Simulation summary

CsCdGaCl<sub>6</sub> in #149 by r²SCAN => lowest optical phonon at the zone centre (negative if imaginary) 44.27 cm⁻¹, mean electronic relative permittivity 2.636, long-wavelength refractive index (mean over directions) 1.624, birefringence (extraordinary less ordinary index) -0.104
hafnium tungstate in #164, +1.6% (0001) biaxial strain, out-of-plane dimension fixed by rVV10 (remark: doubtful: it relaxed to a cell whose proportions differ from the given one's by over 8%) => lowest optical phonon at the zone centre (negative if imaginary) 53.13 cm⁻¹